CaCdF$_6$Rb$_2$ (Fm$\bar{3}$m, No. 225), neutral He$_{i}$, 40-atom cell, from the pure elements
functional: PBEsol
formation energy E$_f$: 0.46 eV

V2FeGa (Ama2), neutral Fe-on-V antisite (site 1 of 2), 32-atom cell, from the pure elements
functional: PBEsol
formation energy E$_f$: 0.29 eV

B$_2$LuO$_6$Sc (R$\bar{3}$, No. 148), neutral V$_{Lu}$, 40-atom cell, from the pure elements
functional: LDA
remark: doubtful: it includes the strain energy of another functional's geometry
formation energy E$_f$: 15.08 eV

Mo$_7$Ni (Im$\bar{3}$m, No. 229), neutral V$_{Ni}$, 32-atom cell, Mo-rich
functional: PBEsol
formation energy E$_f$: 3.09 eV